4H-SiC(0001) with 1 ML of H (one atop each surface Si), 1.56 nm² surface unit cell by r²SCAN+rVV10 (remark: on the hexagonally stacked one of this polytype's two terraces) → slab HOMO energy vs. vacuum -6.13 eV, LUMO energy of the slab relative to the vacuum level -2.81 eV